* (101)-oriented α-cristobalite SiO2 with 4.9 single surface silanol groups per square nanometer, etch step (*O)3SiF + HCl(g) + NH3(g) → (*O)2SiClF + *OH + NH3(g) (HCl breaking the Si-O back bond, with NH3 as the proton's relay), cell area 1.63 nm²: r2SCAN+rVV10 (remark: a proton is already shared or passed in the adsorbed state) zero-point correction to the co-adsorption energy of both molecules before reaction 0.31 eV